Formula & Case & Functional & Remark & Initial-state O 1s binding-energy shift (relative to its element's mean in the defect-free film) [eV] & Initial-state O 1s binding-energy shift (relative to the same atom without the defect) [eV] \\
\hline
amorphous InGaZnO4 (cooled at 270 K/ps) & O atom (bonded to 2 In, 1 Ga and 1 Zn; to 2 In and 1 Ga without the defect; 3.73 Å from the defect) at an O vacancy holding one H (charge +1; as H on metal; the missing O was bonded to 1 In and 2 Zn; nearest metals Zn at 1.8 Å, In at 2.2 Å, Zn at 2.3 Å, In at 2.8 Å and Ga at 3.1 Å) & r²SCAN & not checked against measurements; a learned potential made the glass; includes a lasting rearrangement of the glass; without the cell's charged background, about 0.2 eV higher per unit of positive charge; with the core hole its sign may differ & -0.06 & 0.14 \\